Calculated properties

formula, symmetry, theory, min. optical phonon freq. at Γ (imag. as negative) [cm⁻¹]
HfTaC2, P4/mmm, PET-OMat-S (machine-learned potential), 159.1